Computed values

A Tc<sub>Zr</sub> center in m-ZrO<sub>2</sub> (total magnetization (μB): 1 for q = -2, 2 for q = -3) was studied in HSE06 (remark: the spin is unsure; a lower electronic state was found; one charge is never the lowest (negative U); from an extrapolated curve; such values missed their lab check), where its relaxation energy (charge -3, from the geometry of charge -2) equals 2.24 eV.
Within r²SCAN, the Si<sub>Hf</sub>–Si<sub>Hf</sub> center in monoclinic HfO<sub>2</sub> (P2<sub>1</sub>/c) (total magnetic moment 0 μB for q = -2 and 1 μB for q = -3, metastable configuration at q = -2) (remark: a lower electronic state was found; one charge is never the lowest (negative U); the pair isn't bound at some charges; one charge would lose its carrier to a band; from an extrapolated curve; such values missed their lab check) is found to have a relaxation energy (charge -3, from the geometry of charge -2) of 1.73 eV.
Interstitial H in zinc-blende AlAs (F-43m) (net spin 0 μB at charge +1 and 1 μB at charge 0) was studied in HISS (remark: one charge is never the lowest (negative U); such values missed their lab check), where its relaxation energy (charge +1, from the geometry of charge 0) equals 1.97 eV.
Within HSE06, the Si<sub>As</sub>–v<sub>Ga</sub> center in zinc-blende GaAs (F-43m) (total magnetization (μB): 0 for q = 0, 1 for q = -1) (remark: it has rearranged away from the named sites; the same atoms are lower as another defect; one charge is never the lowest (negative U); such values missed their lab check) is found to have a relaxation energy (charge -1, from the geometry of charge 0) of 0.56 eV.